Computed values

HSE06 ΔSCF on r2SCAN geometries predicts that the (F_C–Ge_Si) defect complex in 4H-SiC (4H polytype, charge +3, on the C site with 4 Si at 1.88 to 1.90 Å and the Si site with 4 C at 1.89 to 1.90 Å, atom: C with 3 Si at 1.88 to 1.93 Å and 1 Ge at 1.89 Å, 1.9 Å from the defect) (remark: such values missed their lab check) has a C 1s core-level shift relative to the same site in the perfect crystal of 1.55 eV and a C 1s XPS chemical shift vs. the mean of all carbon sites in the defect-free crystal of 1.57 eV.
PBEsol ΔSCF on HSE06 geometries gives a C atom (bonded to 3 Si at 1.80 to 1.85 Å; 1.6 Å from the defect's centre; 0.9 Å into the 4H-SiC from the interface at the C face (000-1) of 4H-SiC) at interstitial H (charge -1; 0.5 Å into the amorphous SiO2 from the interface at the C face (000-1) of 4H-SiC) in a stack of nitrided SiO2 on the (0001) and (000-1) faces of 4H-SiC (remark: atoms' shifts narrowly missed their lab check; one small model of the interface; its carriers may lie in a trap of the stack's own; the H stays a proton, with its electrons on the stack's own atoms) a C 1s core-level shift relative to the same atom in the defect-free structure of -3.54 eV, an initial-state component of the C 1s CLS vs. the same atom in the defect-free cell of -3.36 eV and a core-hole screening contribution to the C 1s shift with respect to the same atom in the absence of the defect of -0.18 eV.
PBEsol ΔSCF on r2SCAN+rVV10 geometries gives a C atom (in C4H13N2Si; bonded to 3 H and N; one of 4 alike) of the adsorbed product of the step SiH(NMe2)3 → SiH(NMe2)2* + NMe2* on Ge(100)-p(2×2) (clean, buckled dimers) (surface concentration Γ = 0.78 nm⁻²) (remark: not checked against measurements; the product may have lower forms) a C 1s core-level shift (CLS) referenced to C with 3 H and one N as bonded neighbors in the free tris(dimethylamino)silane (3DMAS) molecule of -0.44 eV.
PBEsol ΔSCF on r2SCAN+rVV10 geometries gives a C atom (bonded to 2 H and 2 C; C-C 1.52 to 1.53 Å) of intact adsorbed BuPO3H2 on a-SiO2 (4.1 F/nm²) (surface concentration Γ = 0.69 nm⁻²) (remark: not checked against measurements; one small patch, and a learned potential made the glass; the surface is metastable, as it has a lower form) a core-level C 1s binding-energy shift (relative to C bonded to 2 H and 2 C in gaseous BuPO3H2, 1.52 and 1.53 Å from its heavy neighbours) of 0.42 eV.
r2SCAN ΔSCF on r2SCAN+rVV10 geometries predicts that a C atom (in C6H19AlN3; bonded to 3 H and N; one of 6 alike) of reacted Al(NMe2)3 (turned into C6H19AlN3 (with H from the slab, on Hf and O)) on a-HfO2 (6.7 OH/nm²) (surface concentration Γ = 0.84 nm⁻²) (remark: not checked against measurements; one small patch, and a learned potential made the glass; other products may be lower) has a C 1s binding energy shift relative to C bonded to 3 H and N in gas-phase Al(NMe2)3 of -0.13 eV, an initial-state part of the C 1s shift (relative to C bonded to 3 H and N in gaseous Al(NMe2)3) of 0.89 eV and a final-state (screening) part of the C 1s shift (relative to C bonded to 3 H and N in gaseous Al(NMe2)3) of -1.02 eV.
HSE06 ΔSCF on r2SCAN+rVV10 geometries predicts that a C atom (in C7H10NZr; bonded to 3 H and N) of the adsorbed product of the step O-Zr(C5H5)(NMe2)2* → O-Zr(C5H5)(NMeCH2)* + HNMe2 (earlier: ZrCp(NMe2)3 binds at O-H and loses NMe2 as HNMe2) on hydroxylated monoclinic ZrO2(-111) surface (4.5 bridging OH/nm²) (surface concentration Γ = 0.75 nm⁻²) (remark: not checked against measurements; the product may have lower forms) has a ΔBE(C 1s) relative to C bound to 3 H and N in CpZr(NMe2)3 vapor of -0.71 eV.
r2SCAN ΔSCF on r2SCAN+rVV10 geometries gives a C atom (bonded to N and 3 C; one of 2 alike) of intact adsorbed W(NtBu)2(NMe2)2 on bare (100) face of MgO (surface concentration Γ = 0.57 nm⁻²) (remark: not checked against measurements) a core-level C 1s binding-energy shift (relative to C bonded to N and 3 C in gaseous W(NtBu)2(NMe2)2) of -0.27 eV, an initial-state part of the C 1s shift (relative to C bonded to N and 3 C in gaseous W(NtBu)2(NMe2)2) of 0.36 eV and a final-state (screening) part of the C 1s shift (relative to C bonded to N and 3 C in gaseous W(NtBu)2(NMe2)2) of -0.63 eV.
RPBE ΔSCF on r2SCAN+rVV10 geometries predicts that a C atom (bonded to 3 H and C; one of 2 alike) of intact adsorbed HNEt2 on clean Rh(111) (surface concentration Γ = 1.01 nm⁻²) (remark: not checked against measurements) has a core-level C 1s binding-energy shift (relative to C bonded to 3 H and C in gaseous HNEt2, after adding the adsorbate-free surface's work function) of -0.86 eV.